A surface Cu atom (bonded to H and 9 Cu; level with the adsorbate-free surface's top heavy atom; one of 2 alike) beside the adsorbed product of the step OH* → O* + H* (earlier: OH is adsorbed alone) on pristine Cu(111) (coverage 1.14 per nm²) was studied in RPBE ΔSCF on r2SCAN+rVV10 geometries (remark: the product may have lower forms), where its Cu 2p3/2 binding energy (referenced to the Fermi level, calibrated to one measured line) equals 932.73 eV and its EB(Cu 2p3/2) − EB(substrate Cu 2p3/2) equals -0.08 eV.